Simulation summary

formula	symmetry	system	functional	remark	result
a-InGaZnO4 functionalized with OH at 6.9 groups/nm²	-	C atom (in C4H13N2OSn; bonded to 3 H and N; C-N 1.48 Å; one of 2 alike) of the adsorbed product of the step O-Sn(NMe2)3* + H2O → O-Sn(NMe2)2(OH)* + HNMe2 (earlier: Sn(NMe2)4 binds at O-H and loses NMe2 as HNMe2), coverage 0.86 per nm²	r2SCAN+rVV10	one small patch, and a learned potential made the glass; the surface is metastable, as it has a lower form; the product may have lower forms	internuclear distance of the carbon-hydrogen bond 1.09 Å; height above the topmost non-hydrogen atom of the adsorbate-free surface 1.3 Å
•N≡Ga3 dangling bond with an added H, near the interface of HfO2 on GaN(0001)	-	1.3 Å into the GaN from interface 2, the N face, (000-1), of GaN against HfO2	r²SCAN	one site in one model; the defect moves or rebonds away from this site; a lower structure may be missing; not checked against measurements	H dissociation energy to an interstitial site 5.1 Å into GaN, EF at EV of GaN (positive if bound) 0.81 eV
amorphous phase of In-Ga-Zn-O with 1:3:2 cation stoichiometry	-	Ga atom (bonded to 5 O; to 4 O without the defect; 2.38 Å from the defect) at interstitial H (charge -1; as a hydroxyl; nearest metals Ga at 2.4 Å, Ga at 2.7 Å, Ga at 2.7 Å, In at 2.7 Å and In at 2.8 Å)	HSE06 on r2SCAN geometries	such values missed their lab check; a learned potential made the glass; metals trap two of the electrons, and in HSE06 such forms are almost never as stable as charge +1	C_Q (e²qQ/h) of ⁷¹Ga -12.5 MHz
SiH2I2* on C6H6-precovered Si-terminated t-MoSi2(112) (1.8 C6H6 per nm²)	-	1.65 nm² cell	rev-vdW-DF2	-	maximum I–Si bond distance in the adsorbate 2.46 Å; maximum Si–H bond distance in the adsorbate 1.50 Å
monoclinic HfO2	P21/c	Lu on Hf's site next to Lu on Hf's site, net spin 0 μB at charge 0 and 1 μB at charge -1, in a metastable form at charge -1	DD-r2SCAN	one charge is never the lowest (negative U)	acceptor ionization energy (0/−) 1.73 eV; E_CBM - E(0/−) 4.85 eV
the reaction cyclo[C(CHCH3)CH(O)CHCHCH]* → cyclo[C(CHCH2)CH(O)CHCHCH]* + H* on Rh(100)	-	-	rev-vdW-DF2	this method missed its lab check	intrinsic activation energy of the surface step, from the adsorbed reactant 0.37 eV
hexagonal boron nitride	-	defect pair of a substitutional O impurity at the N site and a substitutional O impurity at the N site, at the measured lattice, charge -1, spin 1/2, about C1 symmetry, nucleus: B with 3 N at 1.44 to 1.45 Å, 2.3 Å from the atom with the most spin	HSE06	in a test radical the isotropic part was over 25% off the all-electron value	smallest-magnitude ¹¹B A-tensor principal component 5.12 MHz; ¹¹B principal hyperfine component A2 (intermediate in magnitude) 6.20 MHz; ¹¹B principal hyperfine component Azz (largest in magnitude) 10.4 MHz; core spin-polarisation contribution to the ¹¹B Fermi contact term -2.46 MHz
gaseous MgCp(vinyl)	-	name: (cyclopentadienyl)(vinyl)magnesium	G0W0@ωB97X-D3(BJ)//ωB97X-D3(BJ)	not checked against measurements	binding energy of occupied level 2, counted from the highest, with levels of like energy grouped 9.5 eV; binding energy of occupied level 3, counted from the highest, with levels of like energy grouped 13.1 eV; binding energy of occupied level 4, counted from the highest, with levels of like energy grouped 13.3 eV; binding energy of occupied level 5, counted from the highest, with levels of like energy grouped 13.8 eV; binding energy of occupied level 6, counted from the highest, with levels of like energy grouped 13.9 eV; binding energy of occupied level 7, counted from the highest, with levels of like energy grouped 14.7 eV
polar Pca2₁ phase of ZrO2 with 3.12 cat.% Ga and 3.12 cat.% V	-	stress-free, one quasi-random Zr30GaVO64 cell, uniform polarization reversal through the tetragonal structure	r2SCAN+rVV10	-	mean anion shift relative to the cation sublattice 0.500 Å; average dynamical charge per anion along the switching path -1.95 e
Y on Ta's site in amorphous Ta75Si25	-	mean over sites	r²SCAN	not checked against measurements; a learned potential made the glass	site-substitution energy against elemental bulk Y and Ta 2.00 eV
rutile-structured TiO2 with 2 lanthanum substituted for titanium and 2 interstitially incorporated lithium per 8 formula units	-	lowest arrangement found, stress-free, space group P1	r2SCAN+rVV10	not checked against measurements; the rutile cell is partly reconstructed; another form of the cell is lower in this method	calculated E_gap 3.38 eV
In-Ga-O in the amorphous phase (In:Ga at. ratio 1:5)	-	Ga atom (bonded to 4 O; to 5 O without the defect; 2.08 Å from the defect) at an O vacancy with one H 3.2 Å away (charge -1; as H on metal; the missing O was bonded to 3 Ga; the metals nearest to the vacant site are Ga at 1.6 Å, In at 1.8 Å, Ga at 2.1 Å, Ga at 3.1 Å and Ga at 3.4 Å)	r²SCAN	not checked against measurements; a learned potential made the glass; metals trap two of the electrons, and in HSE06 such forms are almost never as stable as charge +1; without the cell's charged background, about 0.2 eV higher per unit of positive charge; with the core hole its sign may differ	initial-state ΔBE(Ga 1s) vs. the Ga mean in the defect-free film 0.64 eV; Ga 1s binding energy shift in the initial-state approximation, relative to the same atom without the defect 0.16 eV
wurtzite ZnS doped with 8.33% Cd on the cation sites	-	stress-free, one quasi-random Zn44Cd4S48 cell, uniform polarization reversal through the layered hexagonal structure	r²SCAN	not checked against measurements	barrier height for polarization switching 332.5 meV per formula unit; ΔE between final and initial polarization states, E_final − E_initial, with dopants kept on their original sites 0.0 meV per formula unit; spontaneous polarisation along c, taken as half the switched charge 62.5 μC cm⁻²
a-La2Si2O7	-	reaction La-O + NH3 → La-NH2 + H-O of one molecule with one La-O bond, at one 2.36 Å bond picked for a low transition state, with the attacked La bonded to 7 O, and the leaving O to 3 La at angles of 109° and 110° to the bond	PBE0-D3(BJ) on r2SCAN+rVV10 geometries	barely checked against measurements; a learned potential made the glass; other bonds change too; probably about 0.2 eV too low, to judge by coupled cluster on molecules; the search is unsure in glasses with a metal; the attacked bond doesn't fully break	reaction barrier measured from the free molecule and the empty glass 0.24 eV; activation energy relative to the molecule's lowest-energy state next to the bond 0.27 eV
vapor-phase ligand metathesis of MoH2(O)Cl2 with SiH4 giving MoH3(O)Cl and SiH3Cl	-	-	PW6B95-D3(BJ)//ωB97X-D3(BJ)	not checked against measurements	ΔrH(298 K) 5.3 kJ/mol
hydroxylated α-Al2O3(0001) surface with 15.3 bridging OH groups per nm²	-	band of the Al-O stretch of OH bonded to two Al (2 modes per cell) at the reacting site after the step O-H* + Si(nPr)Cl3 → O-Si(nPr)Cl2* + HCl, 1.4 nm² cell	PBEsol	not checked against measurements; the product may have lower forms; less sure, as it couples to atoms that were held; rough, from few k-points	IR intensity per cell summed over both in-plane directions 91 km/mol
Ni(C2H4)Cl* → NiCl* + C2H4* on Ni(111)	-	-	rev-vdW-DF2	-	TS Ni···C distance (bond cleavage) 2.69 Å; magnitude of the imaginary vibrational wavenumber at the saddle point, slab kept rigid 64 cm⁻¹; Q_ads^TS (Bader, net) -0.48 e; ΔE_ZPE‡ for the forward reaction -0.06 eV
indium phosphide (InP)	-	In-on-P antisite, charge +3, spin 1/2, about Cs symmetry, nucleus: In with 4 P at 2.54 to 2.61 Å, 5.8 Å from the atom with the most spin, mean of 2 alike	r2SCAN on HSE06 geometries	this charge is never the stable one	atomic spin population (Voronoi partitioning) 0.017 electrons
borosilicate glass B-O scission by OH⁻ (aqueous, cluster model B(OH)2-OSi(OH)3)	-	4 further explicit waters, etchant at 1 mol/L, associative path	ωB97M-V/C-PCM//B3LYP-D4	this method missed its lab check; the change with temperature is unreliable	decadic logarithm of the Eyring–Polanyi rate per bond in s⁻¹ at 80 °C with etchant at 1 mol dm⁻³ 6.3
Pca2₁ ZrO2 with 6.25% In on cation sites, compensated by vacancies on 1.56% of O sites	-	(111) film at +2% biaxial strain, one quasi-random Zr30In2O63 cell, uniform polarization reversal through the tetragonal structure	r²SCAN	not checked against measurements; probably an upper bound	barrier height for polarization switching 19.8 meV per formula unit
Ge(100)(2×1) with every dimer capped by OH on one atom and H on the other, the OH groups all on the same side of the row	-	recoil ejection of H from the surface, kick along the outward normal to the H atom, which has 1 H-Ge bond to the surface and lies 0.66 Å below the highest atom, 1.28 nm² cell at 0 K	HSE06 on r2SCAN geometries	the same calculation in r2SCAN missed its lab check on differences between elements' cohesive energies	neutral H removal energy at frozen geometry 3.13 eV
Si-O scission by H3PO4(aq) in Si(OH)3-OAl(OH)2(H2O) (Al silicate cluster)	-	3 further explicit waters, etchant at 1 mol/L, associative path	PBE0-D3(BJ)/SMD//B3LYP-D4	this method missed its lab check; the change with temperature is unreliable; the metal has fewer neighbors than in many solids, so may react far more easily than its film; the metal may hold too few waters; forms with a further bridge, which can be much lower, were left out	decadic logarithm of the Eyring–Polanyi rate per bond in s⁻¹ at 160 °C with etchant at 1 mol dm⁻³ 4.1
CH3CH(CH3)OH adsorbed on PF3-precovered Ir(111) with 2.9 PF3 per nm²	-	1.03 nm² cell	rev-vdW-DF2	-	net Bader charge of the adsorbate 0.12 e; ΔΦ_ads -0.74 eV; highest unscaled harmonic adsorbate frequency ω_max 3547 cm⁻¹
amorphous phase of In-Ga-Zn-O with 4:1:1 cation stoichiometry	-	O atom (bonded to 1 In, 1 Ga and 1 Zn; 3.51 Å from the defect) at interstitial H (charge -1; as a hydroxyl; nearest metals Ga at 2.4 Å, In at 2.7 Å, In at 2.7 Å, In at 2.9 Å and In at 3.1 Å)	r²SCAN	such values missed their lab check; a learned potential made the glass; metals trap two of the electrons, and in HSE06 such forms are almost never as stable as charge +1; includes a lasting rearrangement of the glass	¹⁷O quadrupolar coupling constant C_Q 3.28 MHz; asymmetry parameter of the nuclear quadrupole interaction 0.57
OH⁻-induced splitting of Sn(OH)3-OSn(OH)3 (SnO2 model cluster) at its Sn–O bond under aqueous conditions	-	6 further explicit waters, etchant at 1 mol/L, hydrolysis	ωB97M-V/C-PCM//B3LYP-D4	this method missed its lab check; the metal has fewer neighbors than in many solids, so may react far more easily than its film; the metal may hold too few waters; ωB97M-V's barriers on metals are below measured ones; forms with a further bridge, which can be much lower, were left out	ΔG‡ at 25 °C (maximum rise in G from the reactants or any prior minimum) 37.5 kJ/mol; decadic logarithm of the Eyring–Polanyi rate per bond in s⁻¹ at 25 °C with etchant at 1 mol dm⁻³ 6.2
amorphous Ga2O3	-	O atom (bonded to 4 Ga at 1.89 to 2.30 Å), defect-free, quenched sample 7	r2SCAN with semicore states	such values missed their lab check; a learned potential made the glass	¹⁷O quadrupolar coupling constant C_Q 2.86 MHz
wurtzite GaN	P63mc	Sc on Ga's site next to interstitial N, charge +2, spin 1/2, about Cs symmetry, nucleus: Ga with 4 N at 1.94 to 1.96 Å, 3.57 Å from the atom with the most spin	HSE06	the isotropic part lacks core polarization	smallest-magnitude principal value of the ⁶⁹Ga hyperfine tensor -5.63 MHz; intermediate-magnitude principal value of the ⁶⁹Ga hyperfine tensor -6.00 MHz; gallium-69 hyperfine parameter along the principal axis of strongest coupling -6.70 MHz
an O vacancy near the interface of amorphous ZrO2 on amorphous Al2O3	-	2.0 Å into the amorphous ZrO2 from interface 1, at a site bonded to 3 Zr	HISS	one site in one model; shallow levels aren't counted; the defect moves or rebonds away from this site; a lower structure may be missing	stable charge state q at EF = EV (amorphous ZrO2) 2 e; charge state of lowest formation energy at the conduction band minimum of amorphous ZrO2 -2 e
gas-phase dissociative electron attachment e⁻ + P(NEtMe)2(OH) → P(NEtMe)(OH) + NEtMe⁻	-	-	B2GP-PLYP-D3(BJ)//ωB97X-D3(BJ)	not checked against measurements	thermochemical threshold Eth(0 K) 2.44 eV
CH3CH2CH2CH2(ads) on HfSi(210) (Si-term., b < c < a)	-	-	RPBE//rev-vdW-DF2	the same calculation in rev-vdW-DF2 missed its lab check	ΔE_form (ref. CH4(g) and H2(g)) 3.57 eV
C-type scandium oxide	-	defect pair of a substitutional N impurity at the O site and an O vacancy, in its lowest form at each charge	r²SCAN	not checked against measurements	lowest diagonal component of the elastic dipole tensor in its principal axes, for charge state -1 and a Fermi level at the valence band edge (positive if it swells the crystal) 2.9 eV; intermediate principal value of the force dipole tensor (elastic dipole, positive for dilation of the crystal) in the -1 charge state, EF at the valence band top 3.4 eV; highest elastic dipole principal value for the defect with charge -1, Fermi level at the top of the valence band (expansion positive) 5.0 eV
AlI3 adsorbed on Al/Ir-terminated IrAl(110) precovered with 2.9 CH2CHCH2 per nm²	-	1.02 nm² cell	optB88-vdW//rev-vdW-DF2	the same calculation in rev-vdW-DF2 missed its lab check on clean surfaces; it may split as it lands	weakening of adsorption relative to the clean surface (positive if weaker) 0.63 eV